r2SCAN+rVV10 run on Na4Si5O12 (Ima2), gap: HSE06, wavelength: 250, thickness: 500 finished: calculated Kane energy of the transition across the least direct gap = 0.14 eV